- 4H-SiC, substitutional silver impurity at the silicon site, 4H phase, 1×10²⁰ defects/cm³ on Si h sites, -1 charge state, spin moment 2 μ_B each, excluding scattering by free carriers, isotropic average: HSE06 (partly with r2SCAN force constants) + T-matrix and Boltzmann transport (remark: the same calculation in r2SCAN missed its lab check on dopants that give free carriers; the defect's scattering is probably a little low; leaves out scattering by the defect's spin or reorientation; may not be converged in the phonon mesh; rough, as its electronic state depends on the k-points; the force constants are rough) lattice thermal conductivity at 300 K (with only the defect's force-constant change) 155 W/(m K)
- InN, interstitial oxygen atom, charge state +1, 1 unpaired electron, free-carrier scattering neglected, defect concentration 1×10²⁰ cm⁻³, directionally averaged: HSE06 (partly with r2SCAN force constants) + T-matrix and Boltzmann transport (remark: the same calculation in r2SCAN missed its lab check on dopants that give free carriers; the defect's scattering is probably a little low; leaves out scattering by the defect's spin or reorientation; from a small supercell, whose images affect the defect strongly; rough, as an atom is too loosely held to be harmonic) lattice thermal conductivity at 300 K (with only the defect's force-constant change, as if it had no mass) 69.1 W/(m K)
- beta-Ga2O3 (C2/m), interstitial Si, charge +4, no free-carrier scattering, 1e20 defects/cm³, averaged over directions: PBEsol (partly with r2SCAN force constants) + T-matrix and Boltzmann transport (remark: the same calculation in r2SCAN missed its lab check on dopants that give free carriers; the defect's scattering is probably a little low; rough, as a distortion around the defect is nearly unstable) lattice thermal conductivity at 300 K (free paths limited by boundaries to 20 nm) 3.89 W/(m K), lattice thermal conductivity at 300 K (free paths limited by boundaries to 100 nm) 5.23 W/(m K), lattice thermal conductivity at 300 K (free paths limited by boundaries to 1000 nm) 6.95 W/(m K)
- ZnInGaO4 (R3m), Sr on Zn's site, ordered model, neutral, 1e20 defects/cm³, averaged over directions: r2SCAN + T-matrix and Boltzmann transport (remark: this method missed its lab check; the real, disordered material conducts heat much less well) lattice thermal conductivity at 300 K (free paths limited by boundaries to 20 nm) 4.87 W/(m K), lattice thermal conductivity at 300 K (free paths limited by boundaries to 100 nm) 7.51 W/(m K), lattice thermal conductivity at 300 K (free paths limited by boundaries to 1000 nm) 11.0 W/(m K)
- rutile SnO₂ (P4₂/mnm), substitutional copper impurity at the tin site, 1 × 10^20 defects per cm^3, each with charge -1 and 2 unpaired electrons, no scattering by free carriers, mean over crystal directions: r2SCAN + T-matrix and Boltzmann transport (remark: this method missed its lab check on dopants that give free carriers; the defect's scattering is probably a little low; leaves out scattering by the defect's spin or reorientation) lattice thermal conductivity at 300 K (free paths limited by boundaries to 20 nm) 11.0 W/(m K), lattice thermal conductivity at 300 K (free paths limited by boundaries to 100 nm) 20.3 W/(m K), lattice thermal conductivity at 300 K (free paths limited by boundaries to 1000 nm) 31.9 W/(m K)
- monoclinic HfO₂ (P2₁/c), substitutional magnesium impurity at the hafnium site, charge state +1, 1 unpaired electron, free-carrier scattering neglected, directionally averaged: r2SCAN + T-matrix and Boltzmann transport (remark: this method missed its lab check on dopants that give free carriers; the defect's scattering is probably a little low; leaves out scattering by the defect's spin or reorientation; the host's anharmonic force constants fit less well than usual; rough, as a distortion around the defect is nearly unstable) lattice thermal conductivity at 300 K (1e17 defects/cm³) 13.0 W/(m K), lattice thermal conductivity at 300 K (1e18 defects/cm³) 12.9 W/(m K), lattice thermal conductivity at 300 K (1e19 defects/cm³) 12.1 W/(m K), lattice thermal conductivity at 300 K (1e20 defects/cm³) 8.62 W/(m K), lattice thermal conductivity at 300 K (1e21 defects/cm³) 3.87 W/(m K)